HISS run on Si dangling bond with three Si back-bonds in the near-interface region of Si(001) covered by HfSiO₄, 0.5 Å into the Si from interface 2, the lower (001) face of Si against HfSiO4, total charge 0, reaction: Si• + HCl → Si-Cl + H (remark: one path at one site in one model; the released atom ends up bonded, not free; not checked against measurements) finished: initial-state energy on the reaction path, measured from the bare neutral dangling bond and isolated HCl = 0.38 eV, energy of the final state with respect to the neutral dangling bond plus free HCl = -1.11 eV
HISS run on silicon dangling bond with two O back-bonds and one Si back-bond near the SiO₂/Si(111) interface, 1.4 Å into the amorphous SiO2 from interface 1, total charge 0, reaction: Si• + HCl → Si-Cl + H (remark: one path at one site in one model; the released atom ends up bonded, not free; an end point may not be fully relaxed; the path dips below its start; not checked against measurements) finished: initial-state energy on the reaction path, measured from the bare neutral dangling bond and isolated HCl = 0.54 eV